MACE-MPA-0+D3(BJ) (machine-learned potential) gives cubic CaSiO3 perovskite (ε_[001] = -1%, uniaxial) a lowest optical phonon at the zone centre (negative if imaginary) of 239.2 cm⁻¹.
evGW0@r2SCAN gives ordered In0.8Ga0.2P0.8Sb0.2 in Imm2 (at 3 gigapascals) a calculated smallest direct gap of 1.087 eV.